## TiCoNiZn (space group F-43m), Pd at the Co position (PdCo), 1 in 8
DFT (PBEsol) results
electronic density of states near the Fermi level (within about 0.4 eV): 0.775 states/eV per atom
spin polarization near EF: 1.69 %

## Pt5Al (space group C2/m), (110)-oriented surface, 10.9 Å film
EAM (force field) results
specific surface energy: 2.19 J/m^2